{"compound": "Mo2WTe6", "space_group": "P3m1, #156", "method": "r²SCAN+SOC", "VB spin splitting [meV]": 520}
{"compound": "Mo3WSe4S4", "space_group": "P3m1, #156", "method": "r²SCAN+SOC", "VB spin splitting [meV]": 470}